First-principles data

| formula | case | method | Ge–Si distance to the leaving group [Å] | imaginary frequency magnitude [cm-1] |
|---|---|---|---|---|
| second transition state of NH3-aided water attack on the SiGe model cluster GeH2(OH)-SiH3 in aqueous solution (Ge–Si cleavage pathway) | 3 further explicit waters, etchant at 1 mol/L, direct path with no adduct; at this point: H transfer | B3LYP-D4/C-PCM | 4.183 | 1134 |
| third transition state (TS3) on the pathway in which OH⁻ attacks Ge(SiH3)(OH)2-SiH3 (a cluster representing SiGe) in water and cleaves its Ge–Si bond | 1 further explicit water, etchant at 1 mol/L, associative path; at this point: H transfer | B3LYP-D4/C-PCM | 4.077 | 1193 |